Computed values

Within transition-state theory with Eckart tunneling on r2SCAN-D4//ωB97X-D3(BJ), the gas-phase reaction Hf(MeCp)2(CH3)2 + Si(NH2)4 → Hf(MeCp)(CH3)2(NH2) + Si(NH2)3(cyclo[C(CH3)CHCHCHCH]) (second reactant: a molecular model of an amino group; surface modeled: silicon nitride) (remark: not checked against measurements; another of the model's groups binds in the highest saddle, which may lie too low) is found to have a log10 of the high-pressure-limit rate constant (cm³ molecule⁻¹ s⁻¹) at 100 °C of -39.9, a log10 of the high-pressure-limit rate constant (cm³ molecule⁻¹ s⁻¹) at 200 °C of -34.9, a log10 of the high-pressure-limit rate constant (cm³ molecule⁻¹ s⁻¹) at 300 °C of -31.7 and a log10 of the high-pressure-limit rate constant (cm³ molecule⁻¹ s⁻¹) at 400 °C of -29.4.
Within transition-state theory with Eckart tunneling on ωB97M-V//ωB97X-D3(BJ), the abstraction SnCl$_4$(g) + SiCl$_3$(g) → SnCl$_3$(g) + SiCl$_4$(g) is found to have a log10 of the high-pressure-limit rate constant (cm³ molecule⁻¹ s⁻¹) at 100 °C of -15.5, a log10 of the high-pressure-limit rate constant (cm³ molecule⁻¹ s⁻¹) at 200 °C of -15.2, a log10 of the high-pressure-limit rate constant (cm³ molecule⁻¹ s⁻¹) at 300 °C of -14.9 and a log10 of the high-pressure-limit rate constant (cm³ molecule⁻¹ s⁻¹) at 400 °C of -14.8.
the gas-phase protolysis Ir(EtCp)(CO)2 + HCOOH → Ir(HCOO)(CO)2 + EtCpH (EtCpH: 1-ethylcyclopentadiene) was studied in transition-state theory with Eckart tunneling on r2SCAN-D4//ωB97X-D3(BJ) (remark: the same calculation in ωB97M-V missed its lab check on rates; part of the path wasn't followed, so the barrier may be higher), where its log10 of the high-pressure-limit rate constant (cm³ molecule⁻¹ s⁻¹) at 100 °C equals -23.7, its log10 of the high-pressure-limit rate constant (cm³ molecule⁻¹ s⁻¹) at 200 °C equals -21.9, its log10 of the high-pressure-limit rate constant (cm³ molecule⁻¹ s⁻¹) at 300 °C equals -20.7 and its log10 of the high-pressure-limit rate constant (cm³ molecule⁻¹ s⁻¹) at 400 °C equals -19.9.
the gas-phase protolysis Ni(CH2CHCH2)Cp + CH3CH2OH → Ni(CH2CHCH2)(CH3CH2O) + CpH was studied in transition-state theory with Eckart tunneling on PBE0-D3(BJ)//ωB97X-D3(BJ) (remark: the same calculation in ωB97M-V missed its lab check on rates), where its log10 of the high-pressure-limit rate constant (cm³ molecule⁻¹ s⁻¹) at 100 °C equals -26.8, its log10 of the high-pressure-limit rate constant (cm³ molecule⁻¹ s⁻¹) at 200 °C equals -23.4, its log10 of the high-pressure-limit rate constant (cm³ molecule⁻¹ s⁻¹) at 300 °C equals -21.7 and its log10 of the high-pressure-limit rate constant (cm³ molecule⁻¹ s⁻¹) at 400 °C equals -20.6.
the gas-phase reaction MoCp2 + B(OH)(OSiH3)2 → MoH(OB(OSiH3)2)Cp2 (second reactant: a molecular model of boron's hydroxyl; surface modeled: silica) was studied in transition-state theory with Eckart tunneling on r2SCAN-D4//ωB97X-D3(BJ) (remark: not checked against measurements; needs a change of spin, so may be far slower; another path, which needs no crossing of spins, may set the rate), where its log10 of the high-pressure rate constant k$_∞$ (cm³ molecule⁻¹ s⁻¹) on the singlet potential energy surface at T = 100 °C equals -19.4, its log10 of the high-pressure rate constant k$_∞$ (cm³ molecule⁻¹ s⁻¹) on the singlet potential energy surface at T = 200 °C equals -18.8, its log10 of the high-pressure rate constant k$_∞$ (cm³ molecule⁻¹ s⁻¹) on the singlet potential energy surface at T = 300 °C equals -18.4 and its log10 of the high-pressure rate constant k$_∞$ (cm³ molecule⁻¹ s⁻¹) on the singlet potential energy surface at T = 400 °C equals -18.0.
Within transition-state theory with Eckart tunneling on PW6B95-D3(BJ)//ωB97X-D3(BJ), the gas-phase ligand-exchange reaction GaH(CH$_3$)$_2$ + AlH$_3$ → GaH$_2$(CH$_3$) + AlH$_2$(CH$_3$) (remark: not checked against measurements; in ωB97M-V at 300 °C it's limited by collisions, so only an upper bound; overstated, as the saddle lies below the reactants) is found to have a log10 of the high-pressure-limit rate constant (cm³ molecule⁻¹ s⁻¹) at 100 °C of -9.3, a log10 of the high-pressure-limit rate constant (cm³ molecule⁻¹ s⁻¹) at 200 °C of -9.3, a log10 of the high-pressure-limit rate constant (cm³ molecule⁻¹ s⁻¹) at 300 °C of -9.3 and a log10 of the high-pressure-limit rate constant (cm³ molecule⁻¹ s⁻¹) at 400 °C of -9.4.
the gas-phase conversion of SiHClI$_2$ to SiCl$_2$I$_2$ via protonolysis by HCl with release of H$_2$ was studied in transition-state theory with Eckart tunneling on PBE0-D3(BJ)//ωB97X-D3(BJ) (remark: the same calculation in ωB97M-V missed its lab check on rates), where its log10 of the high-pressure-limit rate constant (cm³ molecule⁻¹ s⁻¹) at 100 °C equals -35.4, its log10 of the high-pressure-limit rate constant (cm³ molecule⁻¹ s⁻¹) at 200 °C equals -30.8, its log10 of the high-pressure-limit rate constant (cm³ molecule⁻¹ s⁻¹) at 300 °C equals -27.7 and its log10 of the high-pressure-limit rate constant (cm³ molecule⁻¹ s⁻¹) at 400 °C equals -25.6.
Within transition-state theory with Eckart tunneling on PW6B95-D3(BJ)//ωB97X-D3(BJ), the gas-phase oxidative addition Ir(Me-amd)(CO) + H2 → IrH2(Me-amd)(CO) (Me-amd: N,N'-dimethylacetamidinate) (remark: the same calculation in ωB97M-V missed its lab check on rates; in ωB97M-V at 300 °C it's limited by collisions, so only an upper bound; a lower saddle may exist; overstated, as the saddle lies below the reactants; may be far slower at low pressure) is found to have a log10 of the high-pressure-limit rate constant (cm³ molecule⁻¹ s⁻¹) at 100 °C of -8.8, a log10 of the high-pressure-limit rate constant (cm³ molecule⁻¹ s⁻¹) at 200 °C of -8.8, a log10 of the high-pressure-limit rate constant (cm³ molecule⁻¹ s⁻¹) at 300 °C of -8.7 and a log10 of the high-pressure-limit rate constant (cm³ molecule⁻¹ s⁻¹) at 400 °C of -8.7.
the gas-phase silylation reaction SiH$_3$N(CH$_3$)$_2$ + Si$_2$Cl$_6$ → CH$_3$N(CH$_3$)SiH$_2$SiCl$_3$ + SiHCl$_3$ was studied in transition-state theory with Eckart tunneling on PW6B95-D3(BJ)//ωB97X-D3(BJ) (remark: not checked against measurements), where its log10 of the high-pressure-limit rate constant (cm³ molecule⁻¹ s⁻¹) at 100 °C equals -41.8, its log10 of the high-pressure-limit rate constant (cm³ molecule⁻¹ s⁻¹) at 200 °C equals -36.3, its log10 of the high-pressure-limit rate constant (cm³ molecule⁻¹ s⁻¹) at 300 °C equals -32.6 and its log10 of the high-pressure-limit rate constant (cm³ molecule⁻¹ s⁻¹) at 400 °C equals -30.0.
Within transition-state theory with Eckart tunneling on PBE0-D3(BJ)//ωB97X-D3(BJ), the gas-phase protolysis MoO2(acac)2 + HCOOH → MoO2(HCOO)(acac) + Hacac (Hacac: acetylacetone (enol), acac: acetylacetonate) (remark: the same calculation in ωB97M-V missed its lab check on rates; overstated, as the saddle lies below the reactants) is found to have a log10 of the high-pressure-limit rate constant (cm³ molecule⁻¹ s⁻¹) at 100 °C of -13.6, a log10 of the high-pressure-limit rate constant (cm³ molecule⁻¹ s⁻¹) at 200 °C of -13.9, a log10 of the high-pressure-limit rate constant (cm³ molecule⁻¹ s⁻¹) at 300 °C of -14.1 and a log10 of the high-pressure-limit rate constant (cm³ molecule⁻¹ s⁻¹) at 400 °C of -14.2.
Within transition-state theory with Eckart tunneling on ωB97M-V//ωB97X-D3(BJ), the gas-phase conversion of Ti(OH)Br$_3$ to Ti(OH)$_2$Br$_2$ via protonolysis by H$_2$O with release of HBr (remark: this method missed its lab check on rates) is found to have a log10 of the high-pressure-limit rate constant (cm³ molecule⁻¹ s⁻¹) at 100 °C of -18.8, a log10 of the high-pressure-limit rate constant (cm³ molecule⁻¹ s⁻¹) at 200 °C of -17.7, a log10 of the high-pressure-limit rate constant (cm³ molecule⁻¹ s⁻¹) at 300 °C of -17.0 and a log10 of the high-pressure-limit rate constant (cm³ molecule⁻¹ s⁻¹) at 400 °C of -16.4.
Within transition-state theory with Eckart tunneling on PW6B95-D3(BJ)//ωB97X-D3(BJ), the gas-phase conversion of WOF$_4$ to WO(PH$_2$)F$_3$ via protonolysis by PH$_3$ with release of HF (remark: the same calculation in ωB97M-V missed its lab check on rates) is found to have a log10 of the high-pressure-limit rate constant (cm³ molecule⁻¹ s⁻¹) at 100 °C of -29.6, a log10 of the high-pressure-limit rate constant (cm³ molecule⁻¹ s⁻¹) at 200 °C of -26.1, a log10 of the high-pressure-limit rate constant (cm³ molecule⁻¹ s⁻¹) at 300 °C of -23.9 and a log10 of the high-pressure-limit rate constant (cm³ molecule⁻¹ s⁻¹) at 400 °C of -22.2.
the gas-phase abstraction Nb(CH3)3Cl2 + H → Nb(CH2)(CH3)2Cl2 + H2 was studied in transition-state theory with Eckart tunneling on r2SCAN-D4//ωB97X-D3(BJ) (remark: not checked against measurements), where its log10 of the high-pressure-limit rate constant (cm³ molecule⁻¹ s⁻¹) at 100 °C equals -10.0, its log10 of the high-pressure-limit rate constant (cm³ molecule⁻¹ s⁻¹) at 200 °C equals -10.0, its log10 of the high-pressure-limit rate constant (cm³ molecule⁻¹ s⁻¹) at 300 °C equals -10.0 and its log10 of the high-pressure-limit rate constant (cm³ molecule⁻¹ s⁻¹) at 400 °C equals -10.0.
Within transition-state theory with Eckart tunneling on ωB97M-V//ωB97X-D3(BJ), the gas-phase conversion of Ta(OH)$_2$Br$_3$ to Ta(OH)$_3$Br$_2$ via protonolysis by H$_2$O with release of HBr (remark: this method missed its lab check on rates; a lower saddle may exist) is found to have a log10 of the high-pressure-limit rate constant (cm³ molecule⁻¹ s⁻¹) at 100 °C of -13.7, a log10 of the high-pressure-limit rate constant (cm³ molecule⁻¹ s⁻¹) at 200 °C of -13.8, a log10 of the high-pressure-limit rate constant (cm³ molecule⁻¹ s⁻¹) at 300 °C of -13.9 and a log10 of the high-pressure-limit rate constant (cm³ molecule⁻¹ s⁻¹) at 400 °C of -13.9.
the gas-phase ligand-exchange reaction Co(CH$_2$CHCH$_2$)(CO)$_3$ + AlH(CH$_3$)$_2$ → CoH(CO)$_3$ + Al(CH$_2$CHCH$_2$)(CH$_3$)$_2$ was studied in transition-state theory with Eckart tunneling on ωB97M-V//ωB97X-D3(BJ) (ωB97X-V for some structures) (remark: not checked against measurements), where its log10 of the high-pressure-limit rate constant (cm³ molecule⁻¹ s⁻¹) at 100 °C equals -21.7, its log10 of the high-pressure-limit rate constant (cm³ molecule⁻¹ s⁻¹) at 200 °C equals -20.2, its log10 of the high-pressure-limit rate constant (cm³ molecule⁻¹ s⁻¹) at 300 °C equals -19.2 and its log10 of the high-pressure-limit rate constant (cm³ molecule⁻¹ s⁻¹) at 400 °C equals -18.4.
the gas-phase reaction MoCp2 + Si(OOH)(OSiH3)3 → MoH(OOSi(OSiH3)3)Cp2 (second reactant: a molecular model of a hydroperoxide; surface modeled: silica) was studied in transition-state theory with Eckart tunneling on r2SCAN-D4//ωB97X-D3(BJ) (remark: not checked against measurements; needs a change of spin, so may be far slower; another path, which needs no crossing of spins, may set the rate), where its log10 of the high-pressure rate constant k$_∞$ (cm³ molecule⁻¹ s⁻¹) on the singlet potential energy surface at T = 100 °C equals -17.3, its log10 of the high-pressure rate constant k$_∞$ (cm³ molecule⁻¹ s⁻¹) on the singlet potential energy surface at T = 200 °C equals -17.4, its log10 of the high-pressure rate constant k$_∞$ (cm³ molecule⁻¹ s⁻¹) on the singlet potential energy surface at T = 300 °C equals -17.4 and its log10 of the high-pressure rate constant k$_∞$ (cm³ molecule⁻¹ s⁻¹) on the singlet potential energy surface at T = 400 °C equals -17.4.